DFT results

wurtzite-structure Al0.83Sc0.17N with 16.7% of its cation sites occupied by Gd (σ = 0, monodomain, single SQS configuration, Al32Sc8Gd8N48) was studied in DFT-LDA (remark: not checked against measurements), where its elastic modulus C11 equals 269 GPa, its elastic modulus C12 equals 146 GPa, its elastic modulus C13 equals 129 GPa, its elastic modulus C33 equals 218 GPa and its elastic modulus C44 equals 82 GPa.
An O self-interstitial complexed with antisite Ga on the Zn sublattice in IGZO (P2/m, #10) (Ga and Zn ordered in rows, charge 0, spin 1/2, about C1 symmetry, nucleus: O with 2 Ga at 1.81 to 1.88 Å, part of the defect and with the most spin) was studied in r²SCAN on HSE06 geometries (remark: this charge is never the stable one), where its net spin within the atom's Voronoi cell equals 0.523 electrons.